First-principles data

Task: estimate the DFT (r2SCAN) result for La2MnCrO6 (space group P-1, triclinic).
Answer: ΔH_f -3.08 eV per atom

Task: estimate the DFT (r2SCAN) result for SrReRhSi2 (space group P4/nmm, tetragonal).
Answer: decomposition energy ΔE_d (compound minus competing phases) 65 meV per atom and electronic DOS g(E_F) 0.63 per eV per atom

Task: estimate the diffusion Monte Carlo on cohesion (with LDA's fixed nodes, against r2SCAN+rVV10) result for PbSb2O6-type CaSb2O6.
Answer: DMC correction to E_coh -0.09 eV per atom

Task: estimate the DFT-PBE result for Li2Mn3Si2O8 (space group P1, triclinic).
Answer: highest magnetic moment on any atom 3.84 μB, magnetisation μ_0M 0.32 T and E(lowest non-FM order) − E(FM) -107 meV per magnetic atom